Fe5In3O12 in P63/mmc was studied in r²SCAN+U, where its density equals 5.87 g/cm³ and its energy above competing phases equals 37 meV/atom.